DFT results

We ran transition-state theory on rev-vdW-DF2//r2SCAN+rVV10 on tetrakis(dimethylamido)hafnium adsorbed on a full inhibitor layer of benzoic acid (bound by PhCOOH → C7H5O2* + ½ H2; 2.0 per nm²), less one molecule per cell, on bare W(110) slab (surface cell area 1.48 nm², p = 10 Pa) (remark: not checked against measurements; with estimated vibrations) and found that its common logarithm of the fraction of sites occupied by the intact molecule at equilibrium at 250 °C, disregarding reactions is -2.8.
When bis(ethylcyclopentadienyl)ruthenium adsorbed on a full inhibitor layer of acetone (bound by acetone → C3H5O* + ½ H2; 4.4 per nm²) on bare Ru(0001) slab (surface cell area 1.57 nm², p = 10 Pa) is calculated with transition-state theory on optB88-vdW//r2SCAN+rVV10 (remark: not checked against measurements; with estimated vibrations), the common logarithm of the fraction of sites occupied by the intact molecule at equilibrium at 250 °C, disregarding reactions is -6.2.
We ran transition-state theory on HSE06-D3(BJ)//r2SCAN+rVV10 on bis(cyclopentadienyl)ruthenium adsorbed on α-cristobalite SiO2(101) slab terminated with chlorine at 4.9 atoms/nm² (surface cell area 1.63 nm², p = 10 Pa) (remark: not checked against measurements) and found that its common logarithm of the fraction of sites occupied by the intact molecule at equilibrium at 250 °C, disregarding reactions is -7.9.
When bis(cyclopentadienyl)dimethylhafnium adsorbed on a full inhibitor layer of acetic acid (bound by AcOH → C2H3O2* + ½ H2; 6.7 per nm²), less one molecule per cell, on bare Cu(111) slab (surface cell area 1.48 nm², p = 10 Pa) is calculated with transition-state theory on rev-vdW-DF2//r2SCAN+rVV10 (remark: not checked against measurements; with estimated vibrations), the common logarithm of the fraction of sites occupied by the intact molecule at equilibrium at 250 °C, disregarding reactions is -10.2.
We ran transition-state theory on optB88-vdW//r2SCAN+rVV10 on Mo(CO)6 adsorbed on a full inhibitor layer of N,N-dimethylaniline (bound by PhNMe2 → C8H10N* + ½ H2; 2.2 per nm²), less one molecule per cell, on bare (100) face of TiN (surface cell area 1.78 nm², p = 10 Pa) (remark: not checked against measurements; its electronic state is in doubt; with estimated vibrations) and found that its common logarithm of the fraction of sites occupied by the intact molecule at equilibrium at 250 °C, disregarding reactions is -0.2.
We ran transition-state theory on HSE06-D3(BJ)//r2SCAN+rVV10 on tris(cyclopentadienyl)lanthanum adsorbed on a full inhibitor layer of butanethiol (bound by BuSH + OH* → C4H9S* + H2O; 3.3 per nm²), less one molecule per cell, on amorphous HfO2 surface with an OH density of 6.7 nm⁻² (surface cell area 1.19 nm², p = 10 Pa) (remark: not checked against measurements; one patch of a glass that a learned potential made; with estimated vibrations) and found that its common logarithm of the fraction of sites occupied by the intact molecule at equilibrium at 250 °C, disregarding reactions is -0.4.